DFT results

compound & space group & expt. & theory & result \\
\hline
LiFe4GaO8 & R3m & Li0.5Fe2Ga0.5O4 (alloy): saturation moment per atom 0.4 μB (78 K, quenched from 900 °C) & r²SCAN & maximum on-site magnetic moment 3.86 μ_B; μ$_{0M}$ 0.82 T; ferromagnetic stabilization energy relative to the lowest competing magnetic order -250 meV per magnetic atom \\
Cs$_{2}$RbAlBr$_{6}$ & I4/m, No. 87 & - & r2SCAN+rVV10 & mean atomic volume 36.3 Å3/atom \\